formula; symmetry; case; theory; result; experiment
In3SbAs2; Cmc21; -; r2SCAN+rVV10; magnetic moment 0.00 μB/atom; -
Pb2Sc6N3S2; P-3m1; -; DFT-r2SCAN; magnetic moment 0.05 μB/atom; -
CaTi3O7; P21/m; -; DFT-r2SCAN; "density 3.77 g/cm³; energy above competing phases 10 meV/atom; cohesive energy 6.65 eV/atom"; -
thallium(I) selenide (Tl2Se); P63/mmc; -; r2SCAN+rVV10; volume 32.6 Å³/atom; -
LiGe10MoTe8Se4; Cm; -; r2SCAN+rVV10; "density 5.95 g/cm³; energy above competing phases 109 meV/atom; cohesive energy 3.45 eV/atom; states at Fermi level 0.00 per eV per atom"; -
Cs2SrF4; Pbam; -; DFT-r2SCAN; "shear modulus 11 GPa; Young's modulus 30 GPa"; -
BaGeC; Immm; -; DFT-r2SCAN; bulk modulus 53 GPa; -
zircon-type lutetium orthovanadate; -; -; r2SCAN+rVV10; magnetic moment 0.00 μB/atom; -
Gd7LuSi6O24; R3; -; a calculation of Ce³⁺'s light (r2SCAN+U ΔSCF and a learned potential's force constants); width of each of Ce³⁺'s two emission bands at 300 K 252 meV; -
(NO2)7Pd(NO)(PF6)8; Cm; -; HSE06+D3; volume 12.7 Å³/atom; -
Zr5Al13Ge2; C2/m; -; DFT-r2SCAN; "shear modulus 93 GPa; Young's modulus 218 GPa"; -
Ba4TaN4; P-1; -; DFT-r2SCAN; "density 6.27 g/cm³; energy above competing phases 5 meV/atom; cohesive energy 4.98 eV/atom"; -
YHf2Re6; I41/amd; (100) surface plane; DFT-r2SCAN; work function 3.85 eV; -
Y9In3N2; P-3m1; -; r2SCAN+rVV10; volume 24.1 Å³/atom; -
Hf3TaC4; Pm-3m; -; DFT-r2SCAN; "mean surface energy of the equilibrium shape 1.79 J/m²; share of the equilibrium shape on its main form of face 100 %; flatness of the equilibrium shape 1; elongation of the equilibrium shape 1; sphericity of the equilibrium shape 0.81; formation energy of a 5 nm particle -0.805 eV per atom"; -
Sc7In3S12; P-1; -; DFT-PBEsol; volume 21.0 Å³/atom; -
LiNiScWO6; R3; -; DFT-HSE06; magnetic moment 0.00 μB/atom; -
BaPbS2; R-3m; -; DFT-HSE06; "complexity factor of the holes in HSE06 1.6; hole mass in HSE06, in the lightest direction 0.54 mₑ; hole mass in HSE06, in the heaviest direction 0.62 mₑ; least vertical distance from the holes' band to the next, near its edge, in HSE06 0.75 eV; assured complexity factor of the holes in HSE06 0.9; assured density-of-states mass of the holes in HSE06 0.43 mₑ"; -
LiSrCuGeSe4; I-4; -; HSEsol; computed band gap 1.53 eV; -
Sc2Zr2Al4C7; P-3m1; (0001) surface plane; DFT-r2SCAN; work function 4.64 eV; -
ScFe4P2; P42/mnm; (211) surface plane; DFT-r2SCAN; surface energy 1.62 J/m2; -
Zn3Ge5Re4O6N10; R3m; (11-20) surface plane; DFT-r2SCAN; ionization potential 5.75 eV; -
MgNi4As2; P42/mnm; (110) surface plane, NM calculation; DFT-r2SCAN; surface energy 1.27 J/m2; -
MgZn2O3; P61; (10-10) surface plane; DFT-r2SCAN; surface energy 1.29 J/m2; -
ZnSb2F8; C2/m; -; r2SCAN+rVV10; "density 4.93 g/cm³; energy above competing phases 23 meV/atom; cohesive energy 3.79 eV/atom"; -
Hf5Ti2N8; Immm; He_i defect; DFT-r2SCAN; "binding energy of one added He atom -0.75 eV; volume that one added He atom takes up 1.5 Å³; change of the cell's net moment with one He atom added 0.00 μB"; -
lanthanum dicarbide (LaC2); I4/mcm; -; DFT-r2SCAN; "density 5.56 g/cm³; energy above competing phases 431 meV/atom; cohesive energy 6.28 eV/atom; states at Fermi level 0.71 per eV per atom"; LaC2 (tetragonal, I4/mmm): density = 5.29 g/cm³ (298 K)
Zr3As; P42/n; NM calculation; DFT-r2SCAN; formation energy -0.83 eV/atom; -
Cs2BaCaH6; Fm-3m; -; DFT-r2SCAN; electronic permittivity by r2SCAN 3.13; -
BaIr2Zn3; P6/mmm; -; DFT-r2SCAN; volume 19.0 Å³/atom; -
Ag3AsSe4; I-42m; Vac_Ag^0 defect, μ_Ag at the Ag-rich limit; DFT-r2SCAN; formation energy 0.62 eV; -
Tl2SrSe2; R-3m; -; DFT-r2SCAN; formation energy -1.22 eV/atom; -